DFT results

With MACE-MPA-0 (machine-learned potential), we obtain for K$_2$CaMg$_2$Te$_4$ [C2/m, No. 12] a G$_{Hill}$ of 9.39 GPa, an aggregate Young's modulus Y (VRH) of 23.99 GPa, a Poisson's ratio (Voigt–Reuss–Hill average) of 0.278, a v$_L$ (polycrystal) of 2.952 km s⁻¹, an isotropic aggregate V$_S$ of 1.637 km s⁻¹ and a Θ$_D$ (elastic) of 164.9 K.

With PET-OMat-S+D3(BJ) (machine-learned potential), we obtain for BeHg$_2$Te$_3$ [Cmc2$_1$, No. 36] a G$_{Hill}$ of 19.20 GPa, an aggregate Young's modulus Y (VRH) of 50.57 GPa, a Poisson's ratio (Voigt–Reuss–Hill average) of 0.317, a v$_L$ (polycrystal) of 3.119 km s⁻¹, an isotropic aggregate V$_S$ of 1.614 km s⁻¹ and a Θ$_D$ (elastic) of 173.5 K.

Calculations on CoMoF6 [R-3] with PET-OMat-S (machine-learned potential) (remark: not the ground state) yield a G$_{Hill}$ of 22.01 GPa, an aggregate Young's modulus Y (VRH) of 51.47 GPa, a C$_{11}$ of 48.41 GPa, a C$_{12}$ of -0.62 GPa, a C$_{13}$ of 22.86 GPa and a C$_{33}$ of 65.03 GPa.

With PET-OMAD-S (machine-learned potential), we obtain for LiRhSe$_2$ [R$\bar{3}$m, No. 166] a G$_{Hill}$ of 24.83 GPa, an aggregate Young's modulus Y (VRH) of 65.75 GPa, a C$_{11}$ of 130.9 GPa, a C$_{12}$ of 59.46 GPa, a C$_{13}$ of 38.68 GPa and a C$_{33}$ of 66.83 GPa.

Calculations on Hg$_4$Se$_2$STe [Pm, No. 6] with PET-OMat-S (machine-learned potential) yield a G$_{Hill}$ of 13.07 GPa, an aggregate Young's modulus Y (VRH) of 35.37 GPa, a Poisson's ratio (Voigt–Reuss–Hill average) of 0.353, a v$_L$ (polycrystal) of 2.787 km s⁻¹, an isotropic aggregate V$_S$ of 1.327 km s⁻¹ and a Θ$_D$ (elastic) of 141.0 K.

With PET-OMat-S (machine-learned potential), we obtain for MgCd$_3$ZnTe$_5$ [R3m, No. 160] a G$_{Hill}$ of 13.38 GPa, an aggregate Young's modulus Y (VRH) of 35.64 GPa, a C$_{11}$ of 55.61 GPa, a C$_{12}$ of 25.80 GPa, a C$_{13}$ of 22.65 GPa and a C$_{33}$ of 63.74 GPa.

Calculations on barium fluosilicate [R$\bar{3}$m, No. 166] with GGA-PBEsol yield a G$_{Hill}$ of 27.63 GPa, an aggregate Young's modulus Y (VRH) of 72.02 GPa, a C$_{11}$ of 102.4 GPa, a C$_{12}$ of 42.34 GPa and a C$_{13}$ of 32.07 GPa.

With SevenNet-l3i5 (machine-learned potential), we obtain for AgMgAlTe$_3$ [Cm, No. 8] a G$_{Hill}$ of 13.16 GPa, an aggregate Young's modulus Y (VRH) of 35.44 GPa, a highest Γ-point phonon frequency of the simulation cell of 313.1 cm⁻¹, a Poisson's ratio (Voigt–Reuss–Hill average) of 0.346, a v$_L$ (polycrystal) of 3.489 km s⁻¹ and an isotropic aggregate V$_S$ of 1.692 km s⁻¹.